First-principles data

HCOOH* → HCOO* + H* on Rh(211) already carrying 2.8 × 10¹⁴ CH2CHCH2/cm², 1.07 nm² of surface per periodic cell by RPBE//rev-vdW-DF2 → reverse activation barrier from the separately adsorbed products 0.90 eV, transition-state energy relative to that on the clean surface, both referenced to the gas phase 0.50 eV
C diffusion along the coincidence interface of Cu(111) with N-terminated wurtzite AlN(000-1), matched at 13:9 surface cells, rotated by 13.9°, AlN strained by -2.2% and -2.2% by RPBE (remark: the same calculation in r2SCAN missed its lab check; an idealized interface; the cell's two interfaces act on each other across the thin layer) → segregation energy from the energetically most favorable site in bulk copper (negative if exothermic) -0.56 eV